{"compound": "Mg3ZnO4", "space_group": "Pm-3m", "method": "DFT (PBEsol)", "lowest optical phonon frequency at Γ (imaginary shown as negative) [cm^-1]": 182.2, "relative permittivity ε_r (electronic contribution, averaged over directions)": 3.713, "orientationally averaged refractive index in the long-wavelength limit": 1.927, "refractive index difference n_e − n_o": 0.000}
{"compound": "TiNbO₄", "space_group": "P-4m2", "method": "SevenNet-0 (machine-learned potential)", "lowest optical phonon frequency at Γ (imaginary shown as negative) [cm^-1]": 48.38}
{"compound": "TiSiO4", "space_group": "Cmmm", "method": "DFT (PBE)", "remark": "doubtful", "lowest optical phonon frequency at Γ (imaginary shown as negative) [cm^-1]": 25.36, "relative permittivity ε_r (electronic contribution, averaged over directions)": 5.749}
{"compound": "InGaPSb", "space_group": "Pmm2", "system": "+1% biaxial strain in the (001) plane", "method": "DFT-LDA", "lowest optical phonon frequency at Γ (imaginary shown as negative) [cm^-1]": 52.22}